With r²SCAN, we obtain for a neutral Pd-on-Ge antisite (Pd_Ge) (site 2 of 3) in tetragonal Y2Pd3RhGe4 (space group P-4m2, tetragonal) (supercell of 40 atoms) an average outward movement of the atoms coordinating the defect site of -0.001 angstrom and a max. displacement of host atoms of 0.196 angstrom.
With HSE06, we obtain for a vanadium-on-Ti substitution in cubic TiAl3 (site fraction 1/8) a density of states within about 0.4 eV of the Fermi energy of 0.447 states/eV per atom.
With HSE06, we obtain for a Si-on-B substitution (Si_B) (site 5 of 7) in rhombohedral B7N5P2 (space group R3m, rhombohedral) (14.3% Si doping) a density of states within about 0.4 eV of the Fermi energy of 0.065 states/eV per atom.
With N12-SX, we obtain for orthorhombic ordered GaP0.75As0.125Sb0.125 (space group Amm2, orthorhombic) a theoretical largest eigenvalue gap in the neighborhood of the Fermi level of 1.715 eV and a theoretical energy gap between occupied and unoccupied states of 1.715 eV.
Calculations on a two-dimensional (2D) nanosheet of HfS2Br2 with LAK yield a conduction band minimum below the vacuum level of 4.15 eV.
With PBEsol, we obtain for a Sn-on-Si substitution (Sn_Si) in B20 NiSi (site fraction 1/16) a density of states within about 0.4 eV of the Fermi energy of 0.372 states/eV per atom.
Calculations on a (10-10)-oriented trigonal Cd5ZnS2Se4 surface (space group P31m, trigonal) (film thickness 12.6 Å) with PBEsol yield a valence band maximum below the vacuum level of 5.80 eV.
With LAK, we obtain for tetragonal AlBSb2 (space group I-42d, tetragonal) (remark: doubtful: it includes the strain energy of another functional's geometry) an enthalpy of mixing ΔH_mix from the P42/mnm end members AlSb and BSb of 190.9 meV per atom.